Calculated properties

formula	space group	system	functional	remark	lowest principal value of the elastic dipole (positive if it expands the crystal) (charge 0) [eV]	middle principal value of the elastic dipole (positive if it expands the crystal) (charge 0) [eV]	highest principal value of the elastic dipole (positive if it expands the crystal) (charge 0) [eV]
InGaZnO4	P2/m, #10	Al-Li pair (Al_{Zn}–Li_{Zn}), with its cations ordered, in its lowest form at each charge	r²SCAN	not checked against measurements	-9.8	-8.4	-7.5